PBEsol+U gives SrNbO₂ (C2/m) (keeping the SrVO₂ lattice) a density of electronic states g(E) within roughly 0.4 eV on either side of the Fermi level of 0.484 states/eV per atom.

DFT (r2SCAN) predicts that AlVO₄ (aluminum vanadate) (Cmcm) (remark: doubtful) has an electron effective mass m* of 2.39 m₀.

hybrid DFT (HSE06) gives MgPd₂Ag₃ (P6/mmm) a calculated energy gap of 0.00 eV.

SG4 predicts that alpha-tungsten diphosphide (+3% [100] uniaxial strain, lateral dimensions fixed) has a density of electronic states g(E) within roughly 0.2 eV on either side of the Fermi level of 0.306 states/eV per atom, an E(ε) − E(0) of 17.77 meV atom⁻¹ and an applied uniaxial stress (σ > 0 for tension) of 12.69 GPa.

hybrid DFT (HSE06) gives Ti₂NiAu (P4mm) (-1.2% (100) biaxial strain) a calculated energy gap of 0.00 eV.

v2-sregTM predicts that Cu₂CdSnS₂Te₂ (Fmm2) (at 0.5 gigapascals) has a density of electronic states g(E) within roughly 0.2 eV on either side of the Fermi level of 0.044 states/eV per atom.

DFT (r2SCAN) gives CdSnAsSb (I212121) (remark: without LO-TO splitting) a highest phonon wavenumber at q = 0 (without LO–TO splitting) of 206 cm-1.

optB88-vdW predicts that YAu₂As₂ (P3̄m1) has an average volume per atom of 22.1 Å3/atom.

DFT (r2SCAN) predicts that ScGaAlN3 (Imm2) (-0.75% uniaxial strain along [010]) (remark: without LO-TO splitting) has a highest phonon wavenumber at q = 0 (without LO–TO splitting) of 650 cm-1.

DFT-PBEsol gives PbGeSi₆ (Cm) a ΔH_f of 0.17 eV atom⁻¹.

DFT (r2SCAN) gives Zn₂In (Cmcm) a lowest ω_opt(Γ) (< 0 if imaginary) of 25.67 cm-1.

DFT (r2SCAN) predicts that HfNbN2 (Pmm2) has a λ_ep of 0.568 and an electronic mean free path ℓ at 300 K of 3.383 nm.